hexagonal RbRhTe₂ (P6₃/mmc) by PBEsol, with HSE06's band energies → electron transport relaxation time τ_e 81 fs, best-axis electron mobility from a full-matrix-element calculation 580 cm2/V·s, abs(S) at n_e = 10¹⁸ cm⁻³ (same model) 470 uV/K, HSE06 electron DOS effective mass 1.03 m0, ab-plane electron mobility μ_e for tetragonal, trigonal or hexagonal symmetry 580 cm2/V·s, electron weighted mobility μ_w 480 cm2/V·s